Computed values

A C-for-N substitution (C_{N}) (site 2 of 3) in Nb5HfN6 in #187 (16.7% C-doped) was studied in vdW-DF-C09, where its average DOS within approximately ±0.4 eV of the Fermi level equals 0.276 states/eV per atom. Neutral Ti on the Ta site (Ti_{Ta}) in TaTiSi4 in #38 (supercell of 30 atoms) was studied in PBEsol, where its average DOS within approximately ±0.4 eV of the Fermi level equals 0.386 states/eV per atom. Within r²SCAN, WN in #194 is found to have an average DOS within approximately ±0.4 eV of the Fermi level of 0.319 states/eV per atom. A neutral H interstitial (H_{i}) in In4O3Te3 in #1 (supercell of 30 atoms) was studied in PBEsol (remark: doubtful: it relaxed to a cell whose proportions differ from the given one's by over 8%), where its average DOS within approximately ±0.4 eV of the Fermi level equals 0.186 states/eV per atom. A neutral missing Sn atom (v_{Sn}) in A15 SnZr3 (supercell of 32 atoms) was studied in r2SCAN+rVV10, where its average DOS within approximately ±0.4 eV of the Fermi level equals 1.181 states/eV per atom. Within PBEsol, an O-for-C substitution (O_{C}) (site 3 of 3) in Mo3Ta2C5 in #187 (20% O-doped) is found to have an average DOS within approximately ±0.4 eV of the Fermi level of 0.458 states/eV per atom. fluorite-type CuAl2 was studied in PBEsol+D3(BJ), where its average DOS within approximately ±0.4 eV of the Fermi level equals 0.276 states/eV per atom. Sn2Re2AsS7 in Cm (far pair) was studied in r²SCAN, where its average DOS within approximately ±0.4 eV of the Fermi level equals 0.244 states/eV per atom. Within PBEsol, a Cl-for-S substitution (Cl_{S}) in a sheet of SnHfS2Se2 (25% Cl-doped) is found to have an average DOS within approximately ±0.4 eV of the Fermi level of 0.177 states/eV per atom. A Ru-for-Co substitution (Ru_{Co}) in CoMnBe2 in #225 (site fraction 1/8) was studied in PBE, where its average DOS within approximately ±0.4 eV of the Fermi level equals 0.464 states/eV per atom, its spin polarisation in the vicinity of the Fermi level equals -29.86 %, its total spin moment ms of the cell equals 24.67 Bohr magnetons and its max. atomic spin moment ms equals 2.716 Bohr magnetons. A neutral H interstitial (H_{i}) in MoTiS3Se in #156 (supercell of 24 atoms) was studied in LDA (remark: doubtful: the average over energy may be far from the value at the Fermi level itself, and can even change the other way), where its average DOS within approximately ±0.4 eV of the Fermi level equals 0.249 states/eV per atom. Within PBE, an Al-for-Ge substitution (Al_{Ge}) in a sheet of GeGaSbTe4 (site fraction 1/4) is found to have an average DOS within approximately ±0.4 eV of the Fermi level of 0.375 states/eV per atom.